Computed values

| compound | system | functional | thermochemical onset at 0 K [eV] |
|---|---|---|---|
| the gas-phase dissociative ionization e⁻ + PhNO2 → C6H4NO2 (SMILES O=[N+]([O-])c1[c]cccc1) + H⁺ + 2 e⁻ | parent molecule: nitrobenzene | PBE0-D3(BJ)//ωB97X-D3(BJ) | 18.41 |